{"compound": "the reaction SiClF* → SiCl* + F* on Mo/Si-terminated tetragonal MoSi2(110)", "method": "optB88-vdW//rev-vdW-DF2", "remark": "not checked against measurements", "reaction energy at infinite separation of the adsorbed species [eV]": 0.34}
{"compound": "hydroxylated α-cristobalite SiO2(101) (single silanols, 4.9 OH/nm²)", "system": "reaction O-H* + Ge(OMe)4 → O-Ge(OMe)3* + MeOH (first ligand exchange), in-plane supercell area of 1.63 nm²", "method": "HSE06-D3(BJ)//r2SCAN+rVV10", "post-reaction slab LUMO (vs. vacuum, any volatile product removed) [eV]": -0.94}
{"compound": "SiH4 adsorbed on Mo(321) precovered with 5.4 Si per nm²", "system": "1.11 nm² cell", "method": "optB88-vdW//rev-vdW-DF2", "remark": "the same calculation in rev-vdW-DF2 missed its lab check on clean surfaces; an adsorbed state may be short-lived; it may split as it lands", "E_ads (negative if bound) [eV]": -1.45}
{"compound": "Cl in fcc Rh (at the Σ3 (111)[1-10] coherent twin STGB)", "system": "substitutional at Rh site, 5.33 solute atoms/nm²", "method": "PBEsol + Landauer transport", "remark": "the same calculation in r2SCAN missed its lab check on pure metals' clean boundaries; may not be converged", "change in specific resistance relative to the clean grain boundary [fΩ m²]": 0.29, "specific resistance [fΩ m²]": 0.368, "mean electron reflectivity [%]": 44.8, "ballistic Landauer conductance per unit area [×10¹⁵ S/m²]": 1.216}
{"compound": "amorphous In-Ga-Zn oxide (In:Ga:Zn = 5:1:6)", "system": "O atom (bonded to 3 In and 1 Zn at 2.11 to 2.19 Å), defect-free, quenched sample 5", "method": "r²SCAN", "remark": "such values missed their lab check; a learned potential made the glass; the sign means little, as η is near 1", "electric quadrupole coupling constant C_Q of the O-17 nucleus [MHz]": 2.18, "η (EFG)": 0.98}
{"compound": "amorphous Ga-Zn oxide (Ga:Zn = 1:2)", "system": "Zn atom (bonded to 3 O at 1.87 to 1.96 Å), defect-free, quenched sample 5", "method": "r²SCAN", "remark": "such values missed their lab check; a learned potential made the glass", "C_Q(⁶⁷Zn) [MHz]": 48.3, "η (EFG)": 0.49}
{"compound": "tetragonal P42/nmc HfO2 with Al and W substituting 6.25% and 3.12% of the cations, respectively", "system": "fully relaxed, single Hf29Al2WO64 SQS", "method": "r2SCAN+rVV10", "remark": "the tetragonal cell is distorted, and is tetragonal only on average", "calculated density [g cm⁻³]": 10.103, "effective polar optical phonon frequency [cm^-1]": 259}
{"compound": "amorphous Ga-Zn-O with Ga:Zn = 1:5", "system": "O atom (bonded to 3 Zn; 3.19 Å from the defect) at interstitial H (charge -1; as H on metal; nearest metals Zn at 1.6 Å, Zn at 1.8 Å, Zn at 3.1 Å, Zn at 3.2 Å and Ga at 3.3 Å)", "method": "LAK on r2SCAN geometries", "remark": "such values missed their lab check; a learned potential made the glass; usually not the lowest form at this charge", "electric quadrupole coupling constant C_Q of the O-17 nucleus [MHz]": 4.56}
{"compound": "aqueous conversion of [Hf(C4H2O4)(OH)2(H2O)5] (dodecahedral, singlet, ligand bound by 1 carboxyl O) to [Hf(C4H2O4)(OH)2(H2O)3] (capped trigonal prismatic, singlet, ligand bound by 2 carboxyl O)", "system": "balanced by liquid water; ligand, in any protonation state: maleate", "method": "PBE0-D3(BJ)/SMD//B3LYP-D4 with no outer waters", "remark": "not checked against measurements", "Gibbs energy change under standard-state conditions at 25 °C [kJ mol⁻¹]": -19.2}
{"compound": "interstitial H in amorphous In-W-O with an In/W atomic ratio of 5/1", "system": "165-atom model no. 3", "method": "r2SCAN + transition-state theory", "remark": "a learned potential made the glass; the activation energy is too high, to judge by measurements on In-Ga-Zn oxides", "trap-limited defect diffusivity at 100 °C as log10(D in cm²/s), EF at the CBM, trapping in charge state -1": -17.0, "trap-limited defect diffusivity at 200 °C as log10(D in cm²/s), EF at the CBM, trapping in charge state -1": -13.8, "trap-limited defect diffusivity at 300 °C as log10(D in cm²/s), EF at the CBM, trapping in charge state -1": -11.7, "trap-limited defect diffusivity at 400 °C as log10(D in cm²/s), EF at the CBM, trapping in charge state -1": -10.2}
{"compound": "4H-SiC(0001) with a monolayer of H (one on each outermost Si atom)", "system": "etch step (*C)3Si• + C2F6(g) → (*C)3SiF + CF3(CF2)(g) (the dangling bond taking F from C2F6), simulation cell of 0.98 nm²", "method": "transition-state theory on HSE06-D3(BJ)//r2SCAN+rVV10", "remark": "this method missed its lab check on barriers; on the hexagonally stacked one of this polytype's two terraces; semilocal DFT tends to lower or remove radicals' barriers", "log10 of the reaction rate per free site in s⁻¹ from the gas phase at 1 Torr and 25 °C": -14.3, "log10 of the reaction rate per free site in s⁻¹ from the gas phase at 1 Torr and 250 °C": -7.3, "log10 of the reaction rate per free site in s⁻¹ from the gas phase at 1 Torr and 600 °C": -3.3, "log10 k (k in s⁻¹, reaction from the adsorbed state, 25 °C)": -5.9, "log10 k (k in s⁻¹, reaction from the adsorbed state, 250 °C)": 2.1}
{"compound": "amorphous In-Ga oxide (In:Ga = 1:2)", "system": "O atom (neighbours Ga at 1.86 Å (which has 4 O), Ga at 1.86 Å (4 O), In at 2.19 Å (5 O); 3.72 Å from the defect) at an O vacancy (charge 0; the missing O was bonded to 1 In and 2 Ga; nearest metals Ga at 1.6 Å, In at 1.7 Å, Ga at 1.9 Å, Ga at 3.0 Å and Ga at 3.4 Å), 1 eV broadening, energy scale calibrated to ZnO's measured peak", "method": "r2SCAN with half a core hole", "remark": "not checked against measurements; a learned potential made the glass", "oxygen K-edge photoabsorption cross section at peak 1 of 5 [Mb]": 0.93, "σ_abs at O K-edge peak 2 of 5 [Mb]": 0.97, "oxygen K-edge X-ray absorption cross section at peak 3 of 5 [Mb]": 1.17, "O K-edge absorption cross section at the 4th of 5 peaks [Mb]": 0.64, "O K-edge absorption cross section at the 5th of 5 peaks [Mb]": 0.53}
{"compound": "ZrO2 (polar orthorhombic, No. 29) doped with Sr and W on 6.25% and 6.25% of the cation sites respectively", "system": "zero stress, one Zr28Sr2W2O64 SQS supercell, coherent switching path through the t-phase", "method": "r²SCAN", "remark": "the same calculation in r2SCAN+rVV10 missed its lab check; probably an upper bound; real films switch at far lower fields", "forward intrinsic coercive field (maximum-slope estimate from the switching path) [MV/cm]": 3.3, "intrinsic coercive field from max. dE/dP along the path, backward switching [MV/cm]": 5.0}
{"compound": "wurtzite CdSe", "space_group": "P63mc", "system": "As on Se's site", "method": "DD-RSH-CAM", "remark": "unreliable, as a larger cell changes the relaxation energy greatly; this method missed its lab check on levels", "Franck-Condon shift dFC for capture of an electron by a center of charge 0 [eV]": 0.38}
{"compound": "pristine GaN(10-10)", "system": "ordered monolayer of the phosphonic acid C12H27O3P (R-PO(OH)2 → RPO3H* + H*, R = dodecyl, H* on a surface anion), coverage 4.06 molecules nm⁻², 2 per surface cell", "method": "rev-vdW-DF2", "remark": "this kind of calculation missed its lab check; protons moved, so the layer isn't quite the equation's product", "coating thickness t (highest atom of the surface before coating to highest atom of the monolayer, H ignored) [Å]": 14.3}
{"compound": "the reaction (CH3)2NNH2* → CH3N(CH2)NH2* + H* on Ir(111) precovered with 2.5 Me-amd per nm²", "system": "1.61 nm² cell, Me-amd: N,N'-dimethylacetamidinate", "method": "optB88-vdW//rev-vdW-DF2", "remark": "the same calculation in rev-vdW-DF2 missed its lab check on clean surfaces' barriers; any barrier to entering the layer is left out", "ETS relative to the gas-phase reactant [eV]": -0.27}
{"compound": "cubic Y2O3", "space_group": "Ia-3", "system": "N on O's site, net spin 1 μB at charge +4 and 2 μB at charge +3, in a metastable form at charge +3", "method": "r²SCAN", "remark": "it has rearranged away from the named sites; one charge is never the lowest (negative U); a lower electronic state was found; such values missed their lab check", "luminescence band width at 0 K for capture of an electron by the defect with charge +4 [eV]": 0.48}
{"compound": "amorphous phase of In-Ga-Zn-O with 1:4:1 cation stoichiometry", "system": "Ga atom (neighbours O at 1.86, 1.87, 1.95 and 2.17 Å; H at 1.75 Å; nearest metal Ga at 2.93 Å; 1.75 Å from the defect) at an O vacancy holding one H (charge +1; as H on metal; the missing O was bonded to 1 In, 1 Ga and 1 Zn; nearest metals Ga at 1.9 Å, In at 2.2 Å, Zn at 2.2 Å, Ga at 3.4 Å and Ga at 3.6 Å)", "method": "LAK ΔSCF on r2SCAN geometries", "remark": "not checked against measurements; a learned potential made the glass; without the cell's charged background, about 0.2 eV higher per unit of positive charge", "Ga 2p binding energy relative to the average for gallium in the defect-free film [eV]": 0.46}
{"compound": "second transition state in the aqueous oxidation of the Si-Si bond of SiF-Si at a corner of a ten-atom cage cut from silicon and capped with H, as on a (111) face (a cluster model of silicon) by ClO⁻", "system": "3 further explicit waters, etchant at 1 mol/L, multistep oxidation; at this point: Si-O forms, Si-Si breaks and O-Cl breaks", "method": "B3LYP-D4/C-PCM", "Si–Si distance to the leaving group [Å]": 2.409, "magnitude of the imaginary wavenumber [cm^-1]": 146}
{"compound": "amorphous In-Ga-Zn oxide (In:Ga:Zn = 5:1:3)", "system": "Zn atom (bonded to 5 O; 3.33 Å from the defect) at an O vacancy holding one H (charge +1; as H on metal; the missing O was bonded to 2 In and 2 Zn; nearest metals Zn at 1.8 Å, In at 2.2 Å, In at 2.2 Å, Zn at 2.9 Å and Zn at 3.5 Å)", "method": "r²SCAN", "remark": "not checked against measurements; a learned potential made the glass; without the cell's charged background, about 0.2 eV higher per unit of positive charge; with the core hole its sign may differ", "initial-state Zn 1s core-level shift (CLS) from the mean Zn binding energy in the defect-free film [eV]": -0.06, "initial-state ΔBE(Zn 1s) vs. the same atom without the defect [eV]": -0.04}
{"compound": "reaction TiCpCl3* → Ti(cyclo[CCHCHCHCH])Cl3* + H* on Si-terminated C54-TiSi2(111) precovered with 13.9 H per nm²", "system": "in-plane cell area 1.36 nm²", "method": "harmonic transition-state theory on rev-vdW-DF2", "remark": "this method missed its lab check on clean surfaces' barriers; the surface itself rearranges; the layer rearranges into a higher form than its reference, and a lower one may exist; may include a further rebuilding of the surface; no saddle was found on the path; may be too fast, as any rise to the separated fragments isn't counted", "log10 of the forward rate constant in s⁻¹ at 200 °C": -1.3, "log10 of the forward rate constant in s⁻¹ at 300 °C": 1.2, "log10 of the forward rate constant in s⁻¹ at 400 °C": 2.9, "common logarithm of the reaction probability per surface collision from the gas phase at 300 °C, layer blocking not included": -11.5}
{"compound": "WSe2", "system": "Se PKA, 2H polytype, bonded to 3 W, 168-atom cell at 0 K, r2SCAN+rVV10 lattice, recoil about 3° off [11-20] and 47° from a bonded neighbour, impact parameter 0.2 Å to the Se atom 3.3 Å ahead", "method": "r2SCAN molecular dynamics", "remark": "not checked against measurements", "displacement threshold Td for residual damage of any type [eV]": 28.4, "displacement threshold Td for generating any Frenkel pair [eV]": 28.4}
{"compound": "H_fcc/Ru(0001) at θ_H = 1", "system": "N atom (in C16H40N4Ta, which has no bond to the surface; bonded to H, 2 C and Ta) of reacted Ta(NtBu)(NEt2)3 (turned into C16H40N4Ta (with H from the slab, with no bond to the surface)), coverage 0.63 × 10¹⁴ cm⁻²", "method": "r2SCAN on r2SCAN+rVV10 geometries", "remark": "other products may be lower", "ground-state QTAIM charge of N [e]": -1.23}
{"compound": "TiAl3", "space_group": "I4/mmm", "system": "D022 structure, in tension along [001], other stresses relaxed", "method": "PBEsol", "remark": "the same calculation in r2SCAN missed its lab check; in r2SCAN an instability sets in before the peak", "ideal tensile strength (ITS, first local maximum in true stress) [GPa]": 26.7}
{"compound": "reaction Sc(Me-amd)3* + H* → Sc(Me-amd)2* + HMe-amd* on Al/Sc-terminated Al3Sc(111) precovered with 6.9 H per nm²", "system": "2.03 nm² cell, HMe-amd: N,N'-dimethylacetamidine, Me-amd: N,N'-dimethylacetamidinate", "method": "harmonic transition-state theory on r2SCAN+rVV10//rev-vdW-DF2", "remark": "the same calculation in rev-vdW-DF2 missed its lab check on clean surfaces' barriers; the search may have missed a lower arrangement of the layer; the barrier may be too low, as DFT didn't follow the whole path; a lower path may have been missed; only an estimate, as no saddle converged; may be too fast, as any rise to the separated fragments isn't counted", "base-10 logarithm of the per-site forward rate constant in s⁻¹ at 200 °C and unit coverages": -0.9, "base-10 logarithm of the per-site forward rate constant in s⁻¹ at 300 °C and unit coverages": 1.6, "base-10 logarithm of the per-site forward rate constant in s⁻¹ at 400 °C and unit coverages": 3.3}
{"compound": "hydroxylated monoclinic HfO2(-111), with 2.3 terminal OH and 2.3 bridging OH per nm²", "system": "band of the bend of OH bonded to two Hf (mixed with the Si-O stretch of O bonded to Hf and Si; the higher in wavenumber of 2 such; one mode per cell) at the reacting site after the step O-H* + SiMe3Cl → O-SiMe3* + HCl, 1.3 nm² cell", "method": "rev-vdW-DF2", "remark": "such values missed their lab check in r2SCAN+rVV10; the product may have lower forms", "harm. freq. [cm^-1]": 975}
{"compound": "reaction H2* + Cl* → HCl* + H* on Si/Ti-terminated Ti5Si3(0001)", "method": "harmonic transition-state theory on r2SCAN+rVV10//rev-vdW-DF2", "remark": "the same calculation in rev-vdW-DF2 missed its lab check on barriers; run without spin, with rev-vdW-DF2's change with spin added; the program warned about an electronic state; only an estimate, as no saddle converged", "base-10 logarithm of the per-site forward rate constant in s⁻¹ at 200 °C and unit coverages": -3.5, "base-10 logarithm of the per-site forward rate constant in s⁻¹ at 300 °C and unit coverages": -0.7, "base-10 logarithm of the per-site forward rate constant in s⁻¹ at 400 °C and unit coverages": 1.2, "log10 of the site-normalized backward rate constant in s⁻¹ at unit coverages, 300 °C": 10.8}
{"compound": "cassiterite (SnO2)", "system": "N-on-O substitution adjacent to a Zn-on-Sn substitution, charge 0, spin 1/2, about C1 symmetry, nucleus: O with 3 Sn at 2.05 to 2.08 Å, 2.8 Å from the atom with the most spin", "method": "r2SCAN on HSE06 geometries", "CQ(¹⁷O) [MHz]": 6.13, "atomic spin population (Voronoi partitioning) [electrons]": 0.030}
{"compound": "an extra Cs atom in amorphous La2O3", "system": "charge +1, mean over cells' lowest sites", "method": "r²SCAN", "remark": "this method missed its lab check; a learned potential made the glass", "NN distance around Cs [Å]": 2.79}
{"compound": "Ge(110), with one H on each top Ge atom", "system": "etch step (*Ge)(*GeH)2Ge(OH) + H2O(g) + NH3(g) → (*GeH)2Ge(OH)2 + *GeH + NH3(g) (H2O breaking the Ge-Ge back bond, with NH3 as the proton's relay), 1.36 nm² cell", "method": "HSE06-D3(BJ)//r2SCAN+rVV10 with a ωB97M-V cluster correction", "remark": "r2SCAN+rVV10 missed its lab check on barriers; a higher saddle may lie on the way; the saddle covers only a later part of the step; the saddle covers only part of the step", "E(TS) − E(adsorbed products) [eV]": 1.06}
{"compound": "neutral Re atom interacting with a neutral Tl atom in vacuum", "system": "lowest-energy state found, zero impact parameter, as a function of c.m. collision energy", "method": "scalar-relativistic LDA", "remark": "not checked against measurements", "r_min at 300 eV [Å]": 1.028, "r_min at 1000 eV [Å]": 0.784, "r_min at 3000 eV [Å]": 0.592}
{"compound": "amorphous-phase WO3", "system": "reaction W-O + H2S → W-SH + H-O of one molecule with one W-O bond, one scissile bond of 1.94 Å selected for a low-lying transition state, with 5 O around the target W and 2 W around the leaving O, whose other bond is at 105° to it", "method": "transition-state theory on r2SCAN+rVV10", "remark": "not checked against measurements; a learned potential made the glass; other bonds change too; its cells are open ones, with large voids; the attacked bond doesn't fully break; no tunnelling or back reaction", "log10 of the frequency factor in s⁻¹ at 25 °C, zero-point term included": 14.4, "log10 of the frequency factor in s⁻¹ at 400 °C, zero-point term included": 13.5, "log10 of the frequency factor in s⁻¹ at 900 °C, zero-point term included": 13.3}